Computed values

## tetragonal Al$_2$Au$_2$Dy (space group P4/nmm)
r2SCAN results
absorptive part of the interband relative permittivity at 0.5 eV: 53
absorptive part of the interband relative permittivity at 0.75 eV: 30
absorptive part of the interband relative permittivity at 1 eV: 26
absorptive part of the interband relative permittivity at 1.25 eV: 23
absorptive part of the interband relative permittivity at 1.5 eV: 19
absorptive part of the interband relative permittivity at 2 eV: 11

## tetragonal AlFe$_2$Y$_2$ (space group P4/mbm)
r2SCAN results
absorptive part of the interband relative permittivity at 0.5 eV: 58
absorptive part of the interband relative permittivity at 0.75 eV: 46
absorptive part of the interband relative permittivity at 1 eV: 36
absorptive part of the interband relative permittivity at 1.25 eV: 27
absorptive part of the interband relative permittivity at 1.5 eV: 21
absorptive part of the interband relative permittivity at 2 eV: 21

## tetragonal Pt$_2$PdW (space group P4/mmm)
r2SCAN results
absorptive part of the interband relative permittivity at 3 eV: 18
absorptive part of the interband relative permittivity at 5 eV: 7.3

## cubic ZnPtZrMg (space group F$\bar{4}$3m)
r2SCAN results
absorptive part of the interband relative permittivity at 3 eV: 11
absorptive part of the interband relative permittivity at 5 eV: 10

## tetragonal CuZrSc$_2$ (space group P4/mmm)
r2SCAN results
absorptive part of the interband relative permittivity at 3 eV: 9.6
absorptive part of the interband relative permittivity at 5 eV: 6.6

## hexagonal RuCo$_3$ (space group P$\bar{6}$m2)
r2SCAN results
absorptive part of the interband relative permittivity at 0.5 eV: 116
absorptive part of the interband relative permittivity at 0.75 eV: 109
absorptive part of the interband relative permittivity at 1 eV: 63
absorptive part of the interband relative permittivity at 1.25 eV: 48
absorptive part of the interband relative permittivity at 1.5 eV: 59
absorptive part of the interband relative permittivity at 2 eV: 40

## cubic BiAu$_4$Y (space group F$\bar{4}$3m)
r2SCAN results
absorptive part of the interband relative permittivity at 3 eV: 17
absorptive part of the interband relative permittivity at 5 eV: 6.2

## orthorhombic Au$_6$YLa$_5$ (space group Immm)
r2SCAN results
absorptive part of the interband relative permittivity at 0.5 eV: 60
absorptive part of the interband relative permittivity at 0.75 eV: 36
absorptive part of the interband relative permittivity at 1 eV: 26
absorptive part of the interband relative permittivity at 1.25 eV: 19
absorptive part of the interband relative permittivity at 1.5 eV: 14
absorptive part of the interband relative permittivity at 2 eV: 17